First-principles data

## Ba4SbTe2Cl [I4/mmm, No. 139]
PET-MAD-S 1.6+D3(BJ) (machine-learned potential) results
volume: 41.6 Å³ per atom

## Pb3Cd3S2Te4 [P4mm, No. 99]
LDA (VWN) results
theoretical band gap: 0.00 eV

## Sr4As2ClBr [Imma]
HSE06 results
energy relative to the P2/m order with 46% unlike pairs: 46.29 meV/atom

## BrI [F-43m, No. 216]
RPA@r2SCAN results
remark: doubtful: it includes the strain energy of another functional's geometry
formation energy: 0.63 eV per atom
observed: BrI (Cmc21): formation enthalpy -10.5 kJ/mol (298 K)

## Cs4HgP2 [R-3m, No. 166]
PET-OMAD-S (machine-learned potential) results
elastic constant C44: 4.45 GPa
Poisson's ratio (Hill average): 0.316
longitudinal speed of sound in a polycrystal: 2.295 km/s
transverse speed of sound in a polycrystal: 1.190 km/s
elastic Debye temperature: 113.3 K

## Al4NPAs2 [P3m1, No. 156]
MS-PBEl results
remark: doubtful: it includes the strain energy of another functional's geometry
formation energy: -0.50 eV per atom

## Sr2RhFeSn2 [P-4m2]
SevenNet-0 (machine-learned potential) results
remark: not the ground state
volume: 25.9 Å³ per atom

## HfMo2Si2C5 [P3m1, No. 156]
PET-OMAD-S (machine-learned potential) results
remark: without LO-TO splitting
highest zone-center phonon: 806 cm⁻¹

## 15R-zinc monosulfide, -1.5% strain applied along the [0001] axis
vdW-DF-C09 results
hole mass (harmonic mean over directions): 0.401 m_e
observed: unstrained ZnS (phase not stated): hole mass 0.58 m_e

## Sn2Te3 [R-3m, No. 166], +2.4% biaxial strain parallel to (0001)
r2SCAN+rVV10 results
lattice constant a: 4.333 Å
lattice constant c: 29.78 Å
density: 6.379 g/cm³
mean distance to the nearest neighbour: 3.016 Å
shortest distance from Sn to its first shell of neighbours: 2.983 Å
longest distance from Sn to its first shell of neighbours: 3.151 Å

## Pt5Cu3 [Cmmm, No. 65]
PBEsol results
remark: without LO-TO splitting
highest zone-center phonon: 223 cm⁻¹

## Cu2GaTiS4 [I-4, No. 82], keeping the Cu2GaAlS4 lattice
r2SCAN results
magnetic moment: 0.12 μB per atom